{"compound": "AgNO2", "space_group": "Imm2", "system": "neutral N vacancy, 32-atom cell, from the pure elements", "method": "rev-vdW-DF2", "formation energy [eV]": 1.25}
{"compound": "rhombohedral ZrTaC₂", "space_group": "R3̄m, #166", "system": "Hᵢ⁰ center, 28-atom cell, chemical potentials of the pure elements", "method": "DFT (LDA)", "formation energy [eV]": 1.09}
{"compound": "trigonal CdZnO₂", "space_group": "P3m1, #156", "system": "Cd_Zn⁰ center (site 2 of 2), 32-atom cell, chemical potentials of the pure elements", "method": "DFT-r2SCAN", "formation energy [eV]": 0.88}
{"compound": "4H-BaRuO₃", "system": "V_O⁰ center (site 2 of 2), 40-atom cell, chemical potentials of the pure elements", "method": "DFT-PBEsol", "formation energy [eV]": 4.09}
{"compound": "Hg2STe", "space_group": "P-4m2", "system": "neutral Hg vacancy, under -0.5% of biaxial strain in the (001) plane, 32-atom cell, from the pure elements", "method": "DFT-PBE", "formation energy [eV]": 1.47}
{"compound": "α-cristobalite SiO₂", "space_group": "P4₁2₁2, #92", "system": "V_O⁰ center, 24-site supercell, μ_O at the O-rich limit", "method": "DFT-PBE", "formation energy [eV]": 5.09}
{"compound": "Ga3AlP3As", "space_group": "P3m1", "system": "neutral Al-on-P antisite (next to 1 Al and 3 Ga), 32-atom cell, from the pure elements", "method": "MACE-MPA-0 (machine-learned potential)", "formation energy [eV]": 2.18}
{"compound": "TiRuO4", "space_group": "P-421m", "system": "neutral O vacancy (next to 2 Ru and 1 Ti), 24-atom cell, from the pure elements", "method": "rSCAN", "remark": "doubtful: it includes the strain energy of another functional's geometry", "formation energy [eV]": 3.85}
{"compound": "tetragonal Pd₅InP", "space_group": "P4/mmm, #123", "system": "Pd_P⁰ center, 28-atom cell, chemical potentials of the pure elements", "method": "DFT-PBE", "formation energy [eV]": 3.90}
{"compound": "tetragonal Hf₂GeSiO₈", "space_group": "I4̄m2, #119", "system": "V_O⁰ center (next to 1 Ge), 36-atom cell, chemical potentials of the pure elements", "method": "MACE-MPA-0+D3(BJ) (machine-learned potential)", "formation energy [eV]": 3.96}
{"compound": "cubic HgTaO₃", "space_group": "Pm3̄m, #221", "system": "V_Ta⁰ center, 40-atom cell, chemical potentials of the pure elements", "method": "DFT-PBE", "formation energy [eV]": 8.30}
{"compound": "Pd", "system": "V_Pd⁰ center, 27-atom cell, chemical potentials of the pure elements", "method": "DFT-PBEsol", "formation energy [eV]": 1.54, "expt.": "Pd (fcc, Fm-3m): vacancy formation energy 1.85 eV"}
{"compound": "α-BeSO₄", "system": "V_Be⁰ center, 30-atom cell, chemical potentials of the pure elements", "method": "DFT-PBE", "remark": "doubtful: it includes the strain energy of another functional's geometry", "formation energy [eV]": 9.12}
{"compound": "hexagonal NbWTe₄", "space_group": "P6̄m2, #187", "system": "V_Te⁰ center (next to 3 Nb), 24-atom cell, chemical potentials of the pure elements", "method": "PET-OMAD-S (machine-learned potential)", "remark": "doubtful: it includes the strain energy of another functional's geometry", "formation energy [eV]": 2.45}
{"compound": "trigonal Te", "space_group": "P3221", "system": "neutral Te vacancy, under +1% of biaxial strain in the (0001) plane, 27-atom cell, from the pure elements", "method": "PBEsol+D3(BJ)", "remark": "doubtful: it includes the strain energy of another functional's geometry", "formation energy [eV]": 1.77, "expt.": "Te (P3121): vacancy formation energy 0.8 eV (single crystal, approximate, from quenched-in acceptor concentration attributed to vacancies, quenching)"}
{"compound": "monoclinic In₄GaAlP₆", "space_group": "Pm, #6", "system": "Al_P⁰ center (next to 1 Ga and 3 In), 24-atom cell, chemical potentials of the pure elements", "method": "DFT-PBEsol", "remark": "doubtful: it includes the strain energy of another functional's geometry", "formation energy [eV]": 2.25}
{"compound": "monoclinic Sc₅InN₆", "space_group": "P2/m, #10", "system": "V_N⁰ center (site 4 of 4), 24-atom cell, chemical potentials of the pure elements", "method": "PET-OMat-S (machine-learned potential)", "formation energy [eV]": 3.84}
{"compound": "TaW2MoS8", "space_group": "P3m1", "system": "neutral W vacancy (site 2 of 2), 36-atom cell, from the pure elements", "method": "optB88-vdW", "remark": "doubtful: it includes the strain energy of another functional's geometry", "formation energy [eV]": 5.72}
{"compound": "SrWO4", "space_group": "C2/c", "system": "neutral O interstitial, 24-atom cell, from the pure elements", "method": "DFT-PBEsol", "remark": "doubtful: it relaxed to a cell whose proportions differ from the given one's by over 8%", "formation energy [eV]": 1.19}
{"compound": "orthorhombic AlPb₂VO₆", "space_group": "Amm2, #38", "system": "Pb_Al⁰ center, 40-atom cell, chemical potentials of the pure elements", "method": "DFT (LDA)", "formation energy [eV]": 7.61}
{"compound": "orthorhombic Al₄PAs₃", "space_group": "Amm2, #38", "system": "V_Al⁰ center (next to 2 As and 2 P), 32-atom cell, chemical potentials of the pure elements", "method": "PBE+D3(BJ)", "remark": "doubtful: it includes the strain energy of another functional's geometry", "formation energy [eV]": 4.58}
{"compound": "SiC", "space_group": "Imm2", "system": "neutral C-on-Si antisite, under +2.25% of biaxial strain in the (110) plane, 32-atom cell, Si-rich", "method": "DFT-PBE", "formation energy [eV]": 4.36}
{"compound": "gamma-TiCu", "system": "Ti_Cu⁰ center, 32-site supercell, μ_Ti at the Ti-rich limit", "method": "DFT-PBEsol", "remark": "doubtful: it includes the strain energy of another functional's geometry", "formation energy [eV]": 0.81}
{"compound": "PdNiGeSi", "space_group": "P21/m", "system": "neutral Ge-on-Pd antisite, 32-atom cell, from the pure elements", "method": "DFT-PBEsol", "formation energy [eV]": 2.45}
{"compound": "triclinic Ge₁₁Si", "space_group": "P1, #1", "system": "Si_Ge⁰ center (site 11 of 11), 24-site supercell, μ_Si at the Si-rich limit", "method": "DFT (LDA)", "remark": "doubtful: it includes the strain energy of another functional's geometry", "formation energy [eV]": 0.15}
{"compound": "rhombohedral B₂NP", "space_group": "R3m, #160", "system": "V_B⁰ center (next to 3 N and 1 P), 28-atom cell, chemical potentials of the pure elements", "method": "DFT-PBE", "remark": "doubtful: it includes the strain energy of another functional's geometry", "formation energy [eV]": 1.04}
{"compound": "hexagonal SnMoS₄", "space_group": "P6̄m2, #187", "system": "S_Sn⁰ center, referenced to the elemental phases, 24 atoms per supercell, biaxial ε∥ = +2.4% in (0001)", "method": "MACE-MPA-0 (machine-learned potential)", "remark": "doubtful: it includes the strain energy of another functional's geometry", "formation energy [eV]": 2.79}
{"compound": "hexagonal NbWSe₄", "space_group": "P6̄m2, #187", "system": "Hᵢ⁰ center, 24-atom cell, chemical potentials of the pure elements", "method": "DFT (LDA)", "remark": "doubtful: it includes the strain energy of another functional's geometry", "formation energy [eV]": -0.96}
{"compound": "hexagonal Tl₃Br₂I", "space_group": "P6̄m2, #187", "system": "Oᵢ⁰ center, 24-atom cell, chemical potentials of the pure elements", "method": "RPBE", "formation energy [eV]": 0.76}
{"compound": "Mg5ZnO6", "space_group": "Cmmm", "system": "neutral O vacancy (site 3 of 4), 24-atom cell, from the pure elements", "method": "DFT-PBEsol", "formation energy [eV]": 5.66}
{"compound": "GaAlN2", "space_group": "P3m1", "system": "neutral Al-on-Ga antisite (site 2 of 3), 48-atom cell, from the pure elements", "method": "optB88-vdW", "remark": "doubtful: it includes the strain energy of another functional's geometry", "formation energy [eV]": -2.26}
{"compound": "cubic Zn₄Te₃S", "space_group": "P4̄3m, #215", "system": "Sᵢ⁰ center, 32-atom cell, chemical potentials of the pure elements", "method": "DFT-PBEsol", "formation energy [eV]": 0.94}